Calculated properties

According to rev-vdW-DF2, CH2C(O)O adsorbed on Ir(100) has a shortest C–Ir bond length between adsorbate and surface of 2.15 angstrom, a shortest O–Ir bond length between adsorbate and surface of 2.09 angstrom, a length of the C–H bond in the adsorbed state of 1.09 angstrom, a C–C bond length in the adsorbate of 1.45 angstrom and a d_max(C-O) within the adsorbate of 1.35 angstrom.